Computed values

Formula	Case	Method	Remark	Result
BMe3 adsorbed on α-cristobalite SiO2(101) with 2.4 OSiMe3 and 2.4 OH per nm²	molecular adsorbate, areal density 0.61 nm⁻²	r²SCAN+rVV10	not checked against measurements; one of several forms of this termination	ΔE_ads (negative means binding) -0.43 eV
1,3-dimethylimidazol-2-ylidene adsorbed on Ru(0001), with a quarter layer of O in hcp hollows (2×2)	molecular adsorbate, areal density 0.99 nm⁻²	rev-vdW-DF2	not checked against measurements; a bond of the surface opens	ΔE_ads (negative means binding) -2.52 eV
CH2CNH adsorbed on Al-terminated RuAl(100)	-	r²SCAN+rVV10//rev-vdW-DF2	the same calculation in rev-vdW-DF2 missed its lab check	binding energy to the surface (negative if bound) -2.43 eV; reaction energy to form it from the gases CH₄, NH₃ and H₂ 2.34 eV
HfCp(NMe2)3 adsorbed on a free monolayer of WSe2	molecular adsorbate, areal density 0.66 nm⁻²	HSE06-D3//r²SCAN+rVV10	not checked against measurements	ΔE_ads (negative means binding) -1.16 eV